We ran scalar-relativistic PBE0 on an isolated Sn⁰–Cs⁰ atom pair (lowest electronic state found, relative to the separated-atom limit) (remark: not checked against measurements) and found that its interaction energy (0.35 Å apart) is 9855.8 eV, its interaction energy (0.4 Å apart) is 6908.4 eV, its interaction energy (0.45 Å apart) is 4973.4 eV, its interaction energy (0.5 Å apart) is 3671.8 eV, its interaction energy (0.6 Å apart) is 2055.4 eV and its interaction energy (0.7 Å apart) is 1220.7 eV. When substitutional silicon on the hafnium site (Si_Hf) in monoclinic HfO2 in P2_1/c (charge state -2) is calculated with DFT-PBEsol, the distance from Si to O (the 5th nearest O) is 2.67 Å, the stretching force constant between Si and O (the 5th nearest O) is -0.1 eV/Å², the distance from Si to O (the 6th nearest O) is 2.67 Å, the stretching force constant between Si and O (the 6th nearest O) is 0.2 eV/Å², the distance from Si to O (the 7th nearest O) is 2.73 Å and the stretching force constant between Si and O (the 7th nearest O) is 0.2 eV/Å². When an O atom (bonded to 2 Ga and 1 Zn; 3.26 Å from the defect) at an O vacancy holding one H (charge +1; as H on metal; the missing O was bonded to 3 Ga; nearest metals Ga at 1.8 Å, Ga at 2.0 Å, Ga at 2.3 Å, Zn at 3.2 Å and Ga at 3.3 Å) in amorphous Ga-Zn oxide (Ga:Zn = 2:1) is calculated with LAK on r2SCAN geometries (remark: such values missed their lab check; a learned potential made the glass), the quadrupole coupling C_Q of ¹⁷O is 5.88 MHz. When the Al(C2H5)3F* + IrF5* → Al(C2H5)2F* + Ir(C2H5)F5* step on the (110) surface of IrAl with mixed Al/Ir termination is calculated with harmonic transition-state theory on optB88-vdW//rev-vdW-DF2 (remark: the same calculation in rev-vdW-DF2 missed its lab check on barriers; a bond is so stretched that an adsorbate may be little more than its pieces; a lower path, on which other bonds change too, may exist; a lower minimum lies just before the saddle; only an estimate, as no saddle converged; further bonds break past the saddle), the log10 of the forward rate constant in s⁻¹ (200 °C, per site at unit coverages) is -8.5, the log10 of the forward rate constant in s⁻¹ (300 °C, per site at unit coverages) is -4.5 and the log10 of the forward rate constant in s⁻¹ (400 °C, per site at unit coverages) is -1.7. When the aqueous half-reaction [Fe(NH3)4(H2O)2]³⁺ + e⁻ ⇌ [Fe(NH3)4(H2O)2]²⁺ is calculated with PBE0-D3(BJ)/SMD//B3LYP-D4 with no outer waters and a literature proton hydration energy (remark: the same calculation in ωB97M-V/SMD missed its lab check; the method's mean absolute error on like measurements is 0.38 V; a species may have a lower form), the standard reduction potential vs SHE is 1.11 V. We ran ωB97M-V//ωB97X-D3(BJ) on the gas-phase oxidative addition IrCp(CO) + CH3OH → IrH(CH3O)Cp(CO) (remark: this method missed its lab check on transition metals' reaction enthalpies; strong spin-orbit coupling is left out) and found that its reaction enthalpy at 298 K is -133.7 kJ/mol, its Gibbs energy of reaction at 100 °C and 1 bar is -64.6 kJ/mol, its Gibbs energy of reaction at 200 °C and 1 bar is -45.7 kJ/mol, its Gibbs energy of reaction at 300 °C and 1 bar is -26.9 kJ/mol and its Gibbs energy of reaction at 400 °C and 1 bar is -8.2 kJ/mol. When the dissociation of InHCl into InCl and H in the gas phase is calculated with r2SCAN-D4//ωB97X-D3(BJ) (remark: not checked against measurements), the bond dissociation energy at 0 K is 0.92 eV. We ran CCSD(T) with measured sublimation enthalpies on the reaction Rh(hfac)(CO)2(g) + 3 HCOOH(g) → Rh(s) + 10 CO(g) + 1/2 H2(g) + 6 HF(g) (hfac: hexafluoroacetylacetonate) and found that its reaction enthalpy at 298 K is 2.40 eV. We ran hybrid DFT (HSE06) on substitutional rhodium on the zirconium site (Rh_Zr) in m-O2Zr (μ_tot(q = -2) = 1 μB, μ_tot(q = -3) = 0 μB) (remark: one charge is never the lowest (negative U)) and found that its transition level above valence band (-2/-3) is 4.00 eV and its transition level below conduction band (-2/-3) is 1.29 eV. When a surface Si atom (bonded to 2 Si and Ge, and to I of the adsorbate; 0.6 Å below the adsorbate-free surface's top heavy atom) beside reacted SiH2I2 (split into H2ISi (on Ge and Si) and I (on Si)) on bare Si0.5Ge0.5(100), with buckled dimers (p(2×2)) (coverage 0.82 per nm²) is calculated with r2SCAN on r2SCAN+rVV10 geometries (remark: one random arrangement of the alloy; other products may be lower), the Bader charge of Si (ground state) is 0.32 e and the Bader charge of Si (with the core hole, counting its charge) is -0.72 e. When off-center Ni on Zr's site in ZrSi2 in Cmcm is calculated with RPBE (remark: not checked against measurements), the formation energy relative to that of Ni's most stable site (extreme Zr-rich limit, where a native defect costs no energy) is 3.25 eV, the formation energy relative to that of Ni's most stable site (extreme Si-rich limit, where a native defect costs no energy) is 0.00 eV and the formation energy relative to that of Ni's most stable site (chemical potentials midway between their two extremes) is 1.03 eV. When amorphous indium gallium zinc oxide (In:Ga:Zn = 3:2:1 in atomic ratio) with interstitial hydrogen is calculated with HISS (remark: a learned potential made the glass; not checked against measurements; in r2SCAN it would probably ionise first at some sites), the standard deviation over sites of the lowest single-hop barrier (charge -1, H moves among the metals) is 0.44 eV. We ran HSE06 on r2SCAN geometries on an In atom (bonded to 5 O and 1 H; to 5 O without the defect; 1.87 Å from the defect) at interstitial H (charge -1; as H on metal; nearest metals Zn at 1.7 Å, In at 1.9 Å, Zn at 2.6 Å, Ga at 2.8 Å and Ga at 3.0 Å) in a-InGaZnO4 cooled at a rate of 270 × 10¹² K/s (remark: such values missed their lab check, which had only other elements; a learned potential made the glass; usually not the lowest form at this charge) and found that its quadrupole coupling C_Q of ¹¹⁵In is 214 MHz. We ran rev-vdW-DF2 on Al(Me-amd)(CH3)2 adsorbed on Al/Ni-terminated NiAl(110) (Me-amd: N,N'-dimethylacetamidinate) and found that its zero-point energy change on adsorption is 0.07 eV, its net Bader charge on the adsorbate is -0.38 e, its work function change on adsorption (one adsorbate per 0.94 nm²) is -1.14 eV and its highest harmonic wavenumber of the adsorbate is 3079 cm-1. We ran DFT-PBEsol on polar orthorhombic (Pca21) ZrO2 with Ta on 3.12% of the cation sites and N on 1.56% of the anion sites (σ = 0, single SQS configuration, Zr31TaO63N) and found that its mean static permittivity (at fixed strain) is 26.7, its static permittivity along the long axis a (at fixed strain) is 22.8, its static permittivity along b (at fixed strain) is 29.2 and its static permittivity along the polar axis c (at fixed strain) is 28.1. When gaseous CH2Ph⁺ (singlet, cation of: benzyl radical) is calculated with ωB97X-D3(BJ), the Hirshfeld charge on the CH2 group is 0.35 e, the Hirshfeld charge on the C atom that bears no H is 0.00 e, the least positive Hirshfeld charge on one CH group is 0.08 e and the most positive Hirshfeld charge on one CH group is 0.19 e. We ran r2SCAN on r2SCAN+rVV10 geometries on a substrate-free brookite-type TiO2 film ((100) orientation, 6 cation layers) (top and bottom surfaces each with 4 H2O added per 28 Å², Miller indices of the 9.2 × 5.4 × 5.1 Å cell) (remark: the same calculation in r2SCAN+rVV10 missed its lab check) and found that its surface energy (mean of both faces, relative to the crystal and free H2O at 0 K) is -0.95 J/m2 and its energy change from the bare film (per H2O taken up, negative if favorable) is -0.913 eV. We ran r2SCAN+rVV10//rev-vdW-DF2 on the decomposition of adsorbed Ir(acac)2 to adsorbed Ir(CH3C(O)CC(CH3)O)(acac) and adsorbed atomic hydrogen on Ir(211) (acac: acetylacetonate) (remark: the same calculation in rev-vdW-DF2 missed its lab check) and found that its activation barrier from the adsorbed reactant is 0.70 eV. We ran ωB97M-V//r2SCAN+rVV10 on Co(MeCp)2 adsorbed on hydroxylated α-Al2O3(0001), with 15.3 bridging OH per nm² (molecularly adsorbed at 0.73 per nm²) (remark: not checked against measurements) and found that its adsorption energy (negative if bound) is -0.89 eV. When Al at the Σ13 (431)[-111] symmetric tilt grain boundary in bcc Mo (substituting for Mo 2.3 Å from the boundary plane, one solute atom per 1.01 nm²) is calculated with DFT (r2SCAN) (remark: this method missed its lab check), the segregation energy from a substitutional site in bulk Mo (negative if bound) is 0.06 eV. We ran r2SCAN on r2SCAN+rVV10 geometries on a C atom (in C9H24HfN3; bonded to 3 H and N; one of 3 alike) of the adsorbed product of the step N-H* + Hf(NEtMe)4 → N-Hf(NEtMe)3* + HNEtMe on α-cristobalite SiO2(101) surface with 4.9 NH2 groups per nm² (surface concentration Γ = 0.61 nm⁻²) (remark: one of several forms of this termination; the surface is metastable, as it has a lower form; the product may have lower forms) and found that its Bader charge of C (ground state) is 0.36 e, its Bader charge of C (with the core hole, counting its charge) is -0.74 e, its adsorbate's gain of Bader electrons with the core hole (which overstates the charge transfer) is 0.10 and its range of the initial-state C 1s shifts over the like atoms (highest less lowest) is 0.30 eV. We ran ωB97X-D3(BJ) on gaseous Rh(CH2CHCH2)2(SiH3) and found that its dipole moment is 2.02 D. We ran DFT (r2SCAN) on an O atom (bonded to 4 In at 2.15 to 2.31 Å) in a-In-Ga-O (cation ratio In:Ga = 3:1) (defect-free, melt-quenched sample 3) (remark: such values missed their lab check; a learned potential made the glass) and found that its quadrupole coupling C_Q of ¹⁷O is 2.26 MHz and its field-gradient asymmetry η is 0.72. We ran r2SCAN + T-matrix and Boltzmann transport on substitutional strontium on the gallium site (Sr_Ga) in AsGa (charge state -1, off-center Sr, free-carrier scattering neglected, defect concentration 1×10²⁰ cm⁻³) (remark: this method missed its lab check on dopants that give free carriers; the defect's scattering is probably a little low; rough, as an atom is too loosely held to be harmonic) and found that its mean phonon-defect scattering rate from the force-constant change alone (0.5 THz) is 0.38 ns⁻¹, its mean phonon-defect scattering rate from the force-constant change alone (1 THz) is 130 ns⁻¹, its mean phonon-defect scattering rate from the force-constant change alone (1.5 THz) is 100 ns⁻¹, its mean phonon-defect scattering rate from the force-constant change alone (2 THz) is 95 ns⁻¹, its mean phonon-defect scattering rate from the force-constant change alone (3 THz) is 62 ns⁻¹ and its mean phonon-defect scattering rate from the force-constant change alone (4 THz) is 28 ns⁻¹.